wurtz-kesterite Li2ZnGeSe4, lithium-site sodium (site 1 of 2), 1 in 8 by HSE06 hybrid DFT → a 6.625 Å, cell length b 6.908 Å, lattice constant c 10.70 Å, mean distance between the dopant and its 4 nearest neighbours 2.808 Å, volumetric strain based on volume per atom 2.109 %
triclinic ordered Sn0.5Ge0.5Se2 (P1, triclinic) by HLE17 → computed electronic band gap 1.5 eV
tetragonal Cu8Sb (I4/mmm, tetragonal) by HSE06 hybrid DFT → computed electronic band gap 0.0 eV
trigonal HfZr3Sb2P2 (P3m1, trigonal), neutral hafnium-on-antimony antisite defect (next to 3 Hf and 3 Zr), 32-atom cell, from the pure elements by r2SCAN+SOC (remark: doubtful: it includes the strain energy of another functional's geometry) → formation energy E_f 4.9 eV